Simulation summary

Formula & Case & Functional & Remark & ⁶⁷Zn NQCC (C_Q) [MHz] \\
\hline
low-density non-crystalline InGaZnO$_{4}$ (mass density 5.53 g/cm³) & Zn atom (bonded to 4 O at 1.97 to 2.02 Å), defect-free, quenched sample 8 & LAK on r2SCAN geometries & such values missed their lab check; a learned potential made the glass & -18.4 \\